Computed values

Calculations on the neutral point defect Va(Cs) in Cs₂KCdF₆ (space group C2/m, #12) (30-atom cell, from the pure elements) with LDA (remark: doubtful: it includes the strain energy of another functional's geometry) yield a ΔE_f of 6.72 eV.

With PET-OMAD-S (machine-learned potential), we obtain for a neutral Rh-on-Mg antisite in MgRh2Zn (space group P4/mmm) (32-atom cell, from the pure elements) a ΔE_f of 1.24 eV.

Calculations on a neutral Hf vacancy (site 2 of 2) in Hf3ZrO8 (space group C2/m) (36-atom cell, from the pure elements) with r2SCAN yield a ΔE_f of 18.48 eV.

With r2SCAN, we obtain for the neutral point defect Ni(Rh) in Nb₆RhNi (space group Pm-3, #200) (32-atom cell, from the pure elements) a ΔE_f of 1.07 eV.

Calculations on the neutral point defect Va(Te) (site 3 of 3) in a sheet of Ta₂Te₃ (30-atom cell, Ta-rich) with PBEsol yield a ΔE_f of 2.28 eV.

With HSE06, we obtain for a neutral Zn vacancy in Tl2ZnSiTe4 (space group I-42m) (32-atom cell, from the pure elements) (remark: doubtful: it includes the strain energy of another functional's geometry) a ΔE_f of 3.06 eV.

Calculations on the neutral point defect In(Pt) (8-fold site) in BaPt₄In₆ (space group P-6m2, #187) (33-atom cell, from the pure elements) with optB88-vdW (remark: doubtful: it includes the strain energy of another functional's geometry) yield a ΔE_f of 1.48 eV.

With PBEsol, we obtain for a neutral Se-on-Te antisite in CsRbTeSe (space group P3m1) (36-atom cell, from the pure elements) a ΔE_f of -0.16 eV.

Calculations on the neutral point defect Va(P) in BaPdCu₅P₂ (space group P4/mmm, #123) (36-atom cell, from the pure elements) with PBEsol yield a ΔE_f of 1.99 eV.

Calculations on the neutral point defect Va(Hf) (site 2 of 3) in Hf₆NbC₇ (space group R-3m, #166) (42-atom cell, from the pure elements) with r2SCAN+SOC (remark: doubtful: it includes the strain energy of another functional's geometry) yield a ΔE_f of 9.54 eV.

With PBEsol, we obtain for the neutral point defect Va(Fe) (site 1 of 4) in Fe₅Ni₃B₄ (space group Amm2, #38) (36-atom cell, from the pure elements) a ΔE_f of 1.47 eV.

Calculations on the neutral point defect Va(W) (site 3 of 3) in Ta₃W₂Mo (space group Cmmm, #65) (36-atom cell, from the pure elements) with N12 (remark: doubtful: it includes the strain energy of another functional's geometry) yield a ΔE_f of 3.51 eV.